With r2SCAN+rVV10, we obtain for the band of the twist of NH2 bonded to Mo and N (mixed with the rock of NH2 bonded to Mo and N; one mode per cell) at the reacting site after the step N2H4 → NHNH2* + H* (N2H4 dissociates at a bond to H) on Mo(110) with 0.5 ML O in threefold hollows, (2×1) (computational cell 1.1 nm² in area) (remark: the product may have lower forms) a share of the assigned vibration in the band of 71 %.
With r²SCAN, we obtain for phosphorus vacancy near the heterointerface of pseudomorphic In0.5Ga0.5As grown on InP(001) (InP side of interface 1, d = 2.3 Å) (remark: one site in one model; one charge is only metastable; the same calculation in HSE06 missed its lab check) an ε(+3/+2) − E_VBM, In0.5Ga0.5As of -0.28 eV, an ε(+3/+1) − E_VBM, In0.5Ga0.5As of -0.49 eV, an ε(+2/+1) − E_VBM, In0.5Ga0.5As of -0.70 eV, an ε(+1/0) − E_VBM, In0.5Ga0.5As of 0.39 eV, an ε(+1/-1) − E_VBM, In0.5Ga0.5As of 0.34 eV and an ε(0/-1) − E_VBM, In0.5Ga0.5As of 0.28 eV.
Calculations on the silver interstitial in ordered Mg0.25Zn0.75Se [P-43m] (alloy with ordered site occupancies, growth conditions best suited to forming the defect, μ_Ag − μ_Ag(elemental) = 0 eV) with r2SCAN with HSE06 band edges + a hydrogenic model with r2SCAN's band mass (remark: a lower state may be missing; not checked against measurements) yield an E_form at the VBM (q = 0) of 2.74 eV.
Calculations on an O atom (neighbours Ga at 1.83 Å (which has 4 O), Ga at 1.87 Å (4 O), Ga at 1.89 Å (5 O)) in amorphous Ga-Zn-O with Ga:Zn = 5:1 (non-defective cell, melt-quench realization 8) with LAK ΔSCF on r2SCAN geometries (remark: not checked against measurements; a learned potential made the glass) yield an O 1s XPS binding energy shift vs. the mean over O atoms in the defect-free film of 0.55 eV.
With binary-encounter-Bethe (BEB) theory on G0W0 levels//ωB97X-D3(BJ), we obtain for gaseous InCl2(hmds) (name: (bis(trimethylsilyl)amido)dichloroindium) (remark: not checked against measurements) a total ionization cross section at an incident electron energy of 70 eV of 38.2 Å², a total ionization cross section at an incident electron energy of 100 eV of 36.9 Å², a total ionization cross section at an incident electron energy of 200 eV of 28.9 Å², a total ionization cross section at an incident electron energy of 500 eV of 16.8 Å² and a total ionization cross section at an incident electron energy of 1000 eV of 10.2 Å².
With r²SCAN, we obtain for Be on Ga's site next to Mn on Ga's site in wurtzite GaN [P63mc] (charge +1, Cs symmetry, local vibrational mode: the 3rd highest of 3 found about its light atoms, in a phonon gap) a squared amplitude of the normalized mass-weighted eigenvector on a N atom close to the defect of 0.42, a fraction of the mode's kinetic energy localized on the defect's Be atom of 0.31, a mode kinetic energy fraction on N at 1.74 Å from the defect Be atom (higher value of 2 such neighbors) of 0.04, a fraction of the mode's kinetic energy on an N atom 1.74 Å from the defect's Be (smaller fraction of 2 such atoms) of 0.03, a fractional contribution to the kinetic energy of the mode from one nitrogen atom located 1.75 Å from the defect beryllium of 0.02 and a polar angle θ of the displacement relative to c (defect Be) of 4 °.
With optB88-vdW//rev-vdW-DF2, we obtain for *SiH2CH3 decomposition to *CH3 + *SiH2 over the Si-terminated (021) facet of ZrSi2 (lattice constants c < a < b) (remark: not checked against measurements) a ΔE_rxn (species adsorbed separately) of -0.10 eV.
With r2SCAN+rVV10, we obtain for an Al atom (bonded to 3 C, and to As of the surface) of intact adsorbed AlMe3 on clean GaAs(110) (at a coverage of 0.74/nm²) a shortest Al–C bond length of 1.95 Å, a maximum bond distance r_max(Al–C) of 2.29 Å, an Al–As bond length to the surface of 2.53 Å and a vertical distance above the highest heavy atom of the adsorbate-free surface of 1.9 Å.
Calculations on a substitutional boron atom next to the oxygen interstitial in α-germanium (at the measured lattice, charge -1, C1 but nearly Cs symmetry, atom: the defect's O, with 1 B and 1 Ge as neighbours) with r²SCAN yield an ω_E (stiffest axis, all other atoms clamped) of 899 cm-1, a second-highest vibrational wavenumber from the single-atom partial Hessian (all other atoms frozen) of 296 cm-1 and an Einstein wavenumber along the softest principal axis (all other atoms fixed) of 143 cm-1.
Calculations on the reaction Ir(CH2CHCHCH2)(Cp)* → Ir(CH2CHCHCH2)* + (Cp)* on Ir(111) precovered with 5.6 NH per nm² (slab area 1.61 × 10⁻¹⁴ cm² per cell) with optB88-vdW//rev-vdW-DF2 (remark: the same calculation in rev-vdW-DF2 missed its lab check on clean surfaces' barriers; the layer rearranges into a lower form than its reference; the layer has a lower arrangement that the search missed; counts from the reactant's rearranged layer; the top may be too high, as its layer is in a higher form than the reactant's; the search may have missed a lower arrangement of the layer; DFT didn't follow the whole path) yield an energy barrier for the surface reaction from the adsorbed initial state of 2.27 eV.
With BEEF-vdW on rev-vdW-DF2 geometries, we obtain for an ordered monolayer of the phosphonic acid C8H19O3P (R-PO(OH)2 → RPO3* + H2, R = octyl) on bare Ni(111) (4.81 molecules per nm², 1 per cell) (remark: not checked against measurements) a reaction energy per molecule relative to the uncoated surface and gas-phase molecules (negative = favorable) of -0.60 eV and a bare-surface work function Φ_0 of 5.28 eV.
Calculations on an O atom (bonded to 3 In and 1 Zn; 2.83 Å from the defect) at interstitial H (charge -1; as a hydroxyl; nearest metals In at 2.3 Å, Zn at 2.3 Å, Zn at 2.6 Å, In at 2.7 Å and In at 2.8 Å) in In-Ga-Zn oxide (amorphous, 3:1:1 metal atomic ratio) with r²SCAN (remark: not checked against measurements; a learned potential made the glass; it may ionize in a larger cell; metals trap two of the electrons, and in HSE06 such forms are almost never as stable as charge +1; without the cell's charged background, about 0.2 eV higher per unit of positive charge; with the core hole its sign may differ) yield an O 1s binding energy shift in the initial-state approximation, relative to the O mean in the pristine film of -0.23 eV and an O 1s binding energy shift in the initial-state approximation, relative to the same atom without the defect of -0.21 eV.
Calculations on a strontium-for-hafnium substitution next to the hydrogen interstitial in ordered Hf0.5Zr0.5O2 [Pc] (polar orthorhombic phase, Hf and Zr in alternate (001) planes, charge 0, spin 1/2, about C1 symmetry, nucleus: Hf with 7 O at 2.03 to 2.25 Å, 2.09 Å from the atom with the most spin) with HSE06 (remark: this charge is never the stable one; the isotropic part lacks core polarization) yield a ¹⁷⁷Hf Fermi contact hyperfine interaction of -25.7 MHz and a dipolar ¹⁷⁷Hf hyperfine coupling constant T (A∥ = a_iso + 2T) of -0.85 MHz.
Calculations on Si substitutional at the S site of freestanding single-layer GaS with HSE06 (remark: the defect holds the carrier little better than the perfect sheet does; such values missed their lab check) yield an ε(2+/1+) − E_v of -0.28 eV, an E_c − ε(2+/1+) of 3.52 eV and a (+2/+1) charge transition level relative to the vacuum level of -7.05 eV.
With HSE06 on r2SCAN+rVV10 geometries, we obtain for Zn-Ge co-doped wurtzite GaN with 25% Zn and 25% Ge on the cation sites (unstressed, one Ga24Zn12Ge12N48 SQS, uniform polarity inversion across the flat-layer hexagonal state) (remark: not checked against measurements) a ΔE_sw (switching barrier) of 461.4 meV per formula unit.
Calculations on the reaction H2* + O* → OH* + H* on Si-terminated Mo5Si3(110) with harmonic transition-state theory on rev-vdW-DF2 (remark: this method missed its lab check on barriers; DFT didn't follow the whole path) yield a log₁₀(k_1/s⁻¹), forward step, per site with θ = 1 for each adsorbed reactant, T = 200 °C of 0.1, a log₁₀(k_1/s⁻¹), forward step, per site with θ = 1 for each adsorbed reactant, T = 300 °C of 1.7, a log₁₀(k_1/s⁻¹), forward step, per site with θ = 1 for each adsorbed reactant, T = 400 °C of 2.8 and a log10(k_rev/s⁻¹) at 300 °C, per site at unit coverages of 3.3.
With B3LYP-D4/C-PCM, we obtain for the first intermediate in the aqueous cleavage of the Ge-O bond of Ge(OH)3-OSiH3 (a cluster model of SiGe's oxide) by OH⁻ (4 further explicit waters, etchant at 1 mol/L, associative path; at this point: adduct) a Ge-O bond distance (bond to the leaving group) of 1.837 Å.
With PBEsol, we obtain for SnAg3 [Pmmn] (D0a, axes ordered b < c < a, shear system (010)[001] with the remaining five stress components relaxed) (remark: the same calculation in r2SCAN missed its lab check) an ideal shear strength τ_max (first peak of true stress vs. strain) of 2.48 GPa.
With harmonic transition-state theory on RPBE//rev-vdW-DF2, we obtain for the reaction Ru(acac)3* → Ru(acac)2* + acac* on Ru(0001) precovered with 5.7 CO per nm² (1.59 nm² cell, acac: acetylacetonate) (remark: the path may rise further; any barrier to entering the layer is left out; only an estimate, as no saddle converged; may be too fast, as any rise to the separated fragments isn't counted) a base-10 logarithm of the reaction probability per incident gas molecule at 300 °C, if not blocked by the layer of -47.1.
With HSE06, we obtain for interstitial H near the interface of amorphous Al2O3 on amorphous SiO2 (2.6 Å into the amorphous Al2O3 from interface 1, bonded to 1 O at charge +1, bonded to 2 Al at charge -1) (remark: one site in one model; the H stays a proton, with its electrons on the stack's own atoms) a total spin moment in charge state 0 of 1 Bohr magnetons, a length of the shortest bond formed by the H atom, with O, charge state 0 of 0.984 Å, a partial charge of the hydrogen atom from intrinsic atomic orbitals, charge state 0 of 0.35 e and a largest Hirshfeld atomic magnetic moment, on Al, in charge state 0 of 0.47 Bohr magnetons.
Calculations on BCl3 adsorbed on bare β-Si3N4(10-10) (coverage 0.76 per nm², intact) with rev-vdW-DF2//r2SCAN+rVV10 (remark: not checked against measurements; at best metastable, as a reacted form is lower in r2SCAN+rVV10; a bond of the surface opens) yield a binding energy to the surface (negative if bound) of -1.07 eV.
Calculations on a single Al adatom on monolayer 1T-HfS2 with transition-state theory on r2SCAN+rVV10 (remark: this method missed its lab check on barriers; may depend on the cell and k-mesh) yield an adatom hop rate per path along the easy diffusion direction at 25 °C of 5.8e+09 s⁻¹, an adatom hop rate per path along the easy diffusion direction at 100 °C of 2.1e+10 s⁻¹ and an adatom hop rate per path along the easy diffusion direction at 250 °C of 8.7e+10 s⁻¹.
Calculations on an O vacancy with 2 N in place of 2 O beside it near the interface of Al2SiO5 on GaN(0001) (amorphous Al2SiO5 on GaN(0001) (Ga face), interface no. 1, 0.8 Å from the interface into the Al2SiO5) with HSE06 (remark: one site in one model; its depth differs with its charge; this method missed its lab check) yield an isotropic Ga-69 hyperfine coupling constant of the atom with the largest spin density, charge state -1 of 2642.8 MHz.
With PBEsol, we obtain for the Ruddlesden-Popper form of Ba5Ti4O13 (fully optimized at 0 GPa) (remark: not checked against measurements) a reaction energy from 4 perovskite BaTiO3 and 1 rock-salt BaO of -396.6 meV per formula unit.
Calculations on B substitution for Si at the Si-terminated CoSi2(111) ∥ N-terminated wurtzite AlN(000-1) CSL interface (one solute per 1.10 nm² of interface, lattice-matched at 9:13 surface cells with a 13.9° twist, mismatch strain of 0.7% and 0.7% taken up by AlN) with r²SCAN (remark: not checked against measurements; an idealized interface, with no sites tried inside the AlN; the conductor would break within itself first; includes a transfer of charge that parted faces wouldn't have) yield a solute energy on the AlN fracture surface minus that on a substitutional site in bulk CoSi2 of -4.28 eV.
With detailed balance with unit sticking on rev-vdW-DF2, we obtain for Al(CH3CH(CH2)CH3)2(hfac) adsorbed on Al/Cu-terminated η2-CuAl(001) (axes b < c < a) (hfac: hexafluoroacetylacetonate) (remark: this method missed its lab check on binding energies) a log10 of the desorption rate constant in s⁻¹ at 200 °C of -11.5, a log10 of the desorption rate constant in s⁻¹ at 300 °C of -5.9 and a log10 of the desorption rate constant in s⁻¹ at 400 °C of -2.1.
Calculations on Zr single atom + V_Se(top) in free-standing GaSe monolayer with RPBE on r2SCAN+rVV10 geometries (remark: not checked against measurements; assumes that the spin changes freely; a lower state that displaces an atom of the sheet isn't counted) yield an energy barrier for passing through the monolayer from its lowest-energy site of 2.79 eV.
With r2SCAN-D4/SMD//B3LYP-D4, we obtain for the conversion of HF and Zr(OH)3(OSiF3) to SiF4 and Zr(OH)4 in an aqueous medium (undissociated solutes at 1 mol L⁻¹ in pure water, no explicit solvent molecules) (remark: checked against only a few measurements; the continuum hydrates HF too weakly) a change in Gibbs energy on reaction at 25 °C of 8.6 kJ/mol.
With r2SCAN on HSE06 geometries, we obtain for Mg on Al's site next to a vacancy of O in θ-Al2O3 [C2/m] (charge 0, spin 1/2, on the O site with 3 Al at a mean 1.83 Å and the Al site with 6 O at a mean 1.93 Å, about C1 symmetry, nucleus: O with 3 Al at 1.74 to 1.89 Å, 1.74 Å from the atom with the most spin, the lower in isotropic coupling's size of 2 such) (remark: this charge is never the stable one; in a test radical the isotropic part was over 25% off the all-electron value) a ¹⁷O A_iso of -32.4 MHz and an A_dip(¹⁷O) (A∥ = A_iso + 2A_dip) of -6.44 MHz.
With rev-vdW-DF2, we obtain for CH/Al-terminated Al3Ti(110) with an N precoverage of 10.7 nm⁻² (slab area 1.4 × 10⁻¹⁴ cm² per cell) (remark: the surface itself rearranges; the layer rearranges into a higher form than its reference, and a lower one may exist) a Bader net charge Q_ads of -2.00 e, a change in work function due to adsorption of 0.11 eV and a top harmonic vibrational frequency of the adsorbed species of 2914 cm-1.
With harmonic transition-state theory on r2SCAN+rVV10//rev-vdW-DF2, we obtain for SiH2I2* dissociation into SiH2I* and I* on Si-terminated Mo3Si(110) with 17.0 preadsorbed O atoms per nm² (slab area 1.35 × 10⁻¹⁴ cm² per cell) (remark: the same calculation in rev-vdW-DF2 missed its lab check on clean surfaces' barriers; the layer has a lower arrangement that the search missed; the surface itself rearranges; counts from the reactant's rearranged layer; the top may be too high, as its layer is in a higher form than the reactant's; the search may have missed a lower arrangement of the layer; may include a further rebuilding of the surface; any barrier to entering the layer is left out; only an estimate, as no saddle converged) a base-10 logarithm of the reaction probability per incident gas molecule at 300 °C, if not blocked by the layer of -1.1.
Calculations on Co [P63/mmc] (in tension along [10-11], other stresses relaxed) with RPBE (remark: the same calculation in PBEsol missed its lab check) yield an ideal tensile strength σ_ideal at the first Cauchy stress maximum of 12.8 GPa.